Compound & Space group & Method & Remark & Result \\
\hline
BiInO3 & Pna21 & r²SCAN & - & mean linear thermal expansion (1000 K) 10.7 ppm/K \\
Mn3O2F4 & P42/mnm & r2SCAN+U & without LO-TO splitting & highest zone-center phonon frequency 678 cm⁻¹ \\